First-principles data

Formula  Space group  System  Theory  Remark  Result
Ti$_{2}$Pd$_{2}$Ag  P4/mbm, #127  (100) slab, 3.7-Å-thick slab  DFT-PBEsol  -  surface energy σ 1.8 J/m2
Ba$_{3}$Au  R$\bar{3}$m, #166  (11$\bar{2}$0) slab, 9.2-Å-thick slab  DFT-HSE06  -  calculated band-gap energy 0.0 eV
MgGa$_{2}$Al$_{2}$  I4/mmm, #139  (100) slab, 4.1-Å-thick slab  DFT-r2SCAN  doubtful  density of states within about 0.2 eV of the Fermi energy 0.342 states/eV per atom
Zr$_{5}$P$_{2}$S$_{4}$  R$\bar{3}$m, #166  neutral zirconium vacancy (site 3 of 3), calculated in a cell of 33 atoms  r²SCAN+D3(BJ)-ATM  -  density of states within about 0.4 eV of the Fermi energy 0.442 states/eV per atom
BaScV$_{2}$O$_{8}$  P$\bar{3}$m1, #164  -  BLYP  -  density of states within about 0.4 eV of the Fermi energy 0.616 states/eV per atom; spin polarization near the Fermi level -33.73 %; largest atomic spin magnetic moment 0.149 μB
V$_{2}$Ni$_{9}$Ge  P4/mmm, #123  neutral vanadium vacancy, calculated in a cell of 48 atoms  DFT-r2SCAN  -  average outward movement of the atoms coordinating the defect site -0.013 Å; max. displacement of host atoms 0.080 Å
TiTaNbIr  F-43m  -  DFT-r2SCAN  -  a-axis length 6.368 Å; density ρ 13.22 g/cm³; mean nearest-neighbour distance 2.757 Å; minimum nearest-neighbour distance 2.757 Å
SnGe$_{3}$  Pmm2, #25  (110) slab, 10.6-Å-thick slab passivated with hydrogen  EV93  -  ionization potential 4.3 eV
KScO$_{2}$  P6$_{3}$/mmc, #194  (11$\bar{2}$0) slab, 6.4-Å-thick slab  DFT (LDA)  doubtful: it includes the strain energy of another functional's geometry  surface energy σ 1.1 J/m2
plumboselite (Pb$_{3}$SeO$_{5}$)  -  antimony replacing selenium, 1 out of 4  MACE-MPA-0 (machine-learned potential)  doubtful: it includes the strain energy of another functional's geometry  energy of substitution -0.3 eV
Hf2Pt3S7Se3  -  neutral Pt-on-Hf antisite (next to 1 S and 5 Se) in a sheet, 30-atom cell  DFT-r2SCAN  doubtful  electron affinity 4.8 eV
Ti$_{4}$Mn$_{2}$Rh$_{4}$Au$_{2}$Al$_{3}$Ga  Fmm2, #42  -  DFT-PBEsol  -  E$_{form}$ -0.7 eV atom⁻¹
Mg$_{2}$PtSn  P6$_{3}$/mmc, #194  (11$\bar{2}$0) slab, 11.5-Å-thick slab  DFT-PBEsol  doubtful  density of states within about 0.2 eV of the Fermi energy 0.259 states/eV per atom
GaAl$_{5}$P$_{3}$As$_{3}$  Pmm2, #25  neutral phosphorus vacancy (site 2 of 3), 24-atom simulation cell, with respect to the elemental phases  DFT-HSE06  doubtful: it includes the strain energy of another functional's geometry  E$_{f}$ 4.5 eV
SnPb$_{2}$Mg$_{2}$Se$_{2}$Te$_{3}$  Imm2, #44  -  DFT-HSE06  -  density ρ 6.476 g/cm³; mean nearest-neighbour distance 2.914 Å; a-axis length 4.220 Å; unit-cell parameter b 6.289 Å; lattice parameter c 21.69 Å; average bond length from Pb to its 6 closest atoms 3.184 Å
CoNiGe  Pmc2$_{1}$, #26  -  DFT-r2SCAN  -  V/N 11 Å³ per atom
MnPd$_{5}$S  P4/mmm, #123  vanadium replacing manganese, 1 out of 4  DFT-r2SCAN  -  density of states within about 0.4 eV of the Fermi energy 0.448 states/eV per atom; spin polarization near the Fermi level 18.09 %; total spin moment m$_{s}$ of the cell 16.79 μB; largest atomic spin magnetic moment 4.420 μB
Pb$_{2}$Sn$_{4}$S$_{3}$Se$_{3}$  P$\bar{3}$m1, #164  -  MACE-MPA-0 (machine-learned potential)  without LO-TO splitting  highest optical phonon frequency at Γ 212 cm^-1
TiPdCuIn  F$\bar{4}$3m, #216  neutral antisite titanium on the copper sublattice, 32-atom simulation cell, with respect to the elemental phases  PET-OMAD-S (machine-learned potential)  -  E$_{f}$ 0.3 eV
CsPbBiCl$_{6}$  P312, #149  (11$\bar{2}$0) slab, 3.7-Å-thick slab  PBEsol+D3(BJ)  -  electron affinity 3.6 eV
Ca$_{4}$Mg  I4/m, #87  (110) slab, 13.6-Å-thick slab  HISS  doubtful: it includes the strain energy of another functional's geometry  surface energy σ 0.5 J/m2
Ca2HFBrCl  I212121  -  MVS  -  electron effective mass 0.68 mₑ
Ni$_{6}$AuIn$_{4}$Bi  P$\bar{6}$m2, #187  lead replacing indium (site 2 of 3), 1 out of 12  BEEF-vdW  -  density of states within about 0.4 eV of the Fermi energy 0.608 states/eV per atom
ZnCu2GeS2Se2(110) surface  Pmn21  film thickness 10.0 Å  vdW-DF3-opt1  doubtful: it includes the strain energy of another functional's geometry  surface energy σ 0.4 J/m2
KLi$_{2}$F$_{3}$  I4/mmm, #139  -  DFT-PBEsol  doubtful  harmonic mean of the directional hole effective masses 2.061 mₑ
Ba$_{2}$RhIr$_{3}$Sn$_{4}$  P$\bar{4}$m2, #115  neutral barium vacancy, 30-atom simulation cell, with respect to the elemental phases  DFT-HSE06  doubtful: it includes the strain energy of another functional's geometry  E$_{f}$ 3.5 eV
beta-U$_{2}$N$_{3}$  -  -  DFT-r2SCAN  -  density of states within about 0.2 eV of the Fermi energy 0.436 states/eV per atom; spin polarization near the Fermi level 99.89 %; largest atomic spin magnetic moment 1.572 μB
CrWNb2C2  P4mm  Va_Cr^0, 24-atom simulation cell  DFT-r2SCAN  -  density of states within about 0.4 eV of the Fermi energy 0.420 states/eV per atom
WMnFe4  F-43m  Mo substituting for W, 1 in 4  PBEsol+DMFT  -  largest local d moment surviving at long times in the paramagnet 3.430 μB; instantaneous d-shell moment (maximum over sites) 3.628 μB
YFeGe2  R-3m  neutral Ge-on-Fe antisite, 32-atom cell  DFT-r2SCAN  not the ground state  average outward movement of the atoms coordinating the defect site 0.185 Å; max. displacement of host atoms 0.187 Å
Au$_{2}$AgZn$_{4}$  R$\bar{3}$m, #166  (10$\bar{1}$1) slab, 11.1-Å-thick slab  DFT-HSE06  -  density of states within about 0.2 eV of the Fermi energy 0.254 states/eV per atom
SrMg$_{2}$Rh$_{2}$  I4/mmm, #139  calcium replacing magnesium, 10% Ca substitution  DFT-r2SCAN  -  density of states within about 0.4 eV of the Fermi energy 0.508 states/eV per atom